Calculated properties

## MgAg2TiSe4 in I-4
r2SCAN results
stiffness matrix element C13: 46.41 GPa
stiffness matrix element C33: 59.46 GPa
stiffness matrix element C44: 13.04 GPa
Voigt-Reuss-Hill Poisson ratio ν_VRH: 0.402
polycrystalline P-wave velocity: 3.708 km/s
polycrystalline transverse sound velocity: 1.503 km/s

## ordered In0.4Ga0.2Al0.4As in I-4m2
PBEsol results
stiffness matrix element C13: 49.26 GPa
stiffness matrix element C33: 93.99 GPa
stiffness matrix element C44: 43.84 GPa
Voigt-Reuss-Hill Poisson ratio ν_VRH: 0.276
empirical-model Hv: 5.123 GPa
polycrystalline P-wave velocity: 4.745 km/s

## CsLiCdS2 in I-4m2
PBEsol results
stiffness matrix element C13: 15.71 GPa
stiffness matrix element C33: 41.54 GPa
stiffness matrix element C44: 13.31 GPa
Voigt-Reuss-Hill Poisson ratio ν_VRH: 0.248
polycrystalline P-wave velocity: 3.452 km/s
polycrystalline transverse sound velocity: 1.998 km/s

## MgSnN2 in I-42d
PBEsol results
stiffness matrix element C13: 110.7 GPa
stiffness matrix element C33: 171.9 GPa
stiffness matrix element C44: 95.21 GPa
Voigt-Reuss-Hill Poisson ratio ν_VRH: 0.300
polycrystalline P-wave velocity: 6.370 km/s
polycrystalline transverse sound velocity: 3.403 km/s

## Zn3Al2S5Se in R3
PBEsol results
stiffness matrix element C13: 30.44 GPa
stiffness matrix element C33: 119.9 GPa
stiffness matrix element C44: 25.51 GPa
Voigt-Reuss-Hill Poisson ratio ν_VRH: 0.275
polycrystalline P-wave velocity: 4.972 km/s
polycrystalline transverse sound velocity: 2.769 km/s

## HfPt2Ag in P4/mmm
PBEsol results
stiffness matrix element C13: 134.2 GPa
stiffness matrix element C33: 352.3 GPa
stiffness matrix element C44: 81.20 GPa
ħω_p (directional average): 4.968 eV
free-carrier plasma energy in the ab plane: 5.573 eV
intraband plasma frequency ωp (E ∥ c): 3.456 eV

## BaPbTe2 in R3m
PBEsol results
stiffness matrix element C13: 27.55 GPa
stiffness matrix element C33: 66.17 GPa
stiffness matrix element C44: 26.09 GPa
Voigt-Reuss-Hill Poisson ratio ν_VRH: 0.296
polycrystalline P-wave velocity: 2.997 km/s
polycrystalline transverse sound velocity: 1.614 km/s

## CaPtAl2 in R3m
PBEsol results
stiffness matrix element C13: 30.34 GPa
stiffness matrix element C33: 80.42 GPa
stiffness matrix element C44: 33.59 GPa
ħω_p (directional average): 5.284 eV
free-carrier plasma energy in the ab plane: 5.593 eV
intraband plasma frequency ωp (E ∥ c): 4.605 eV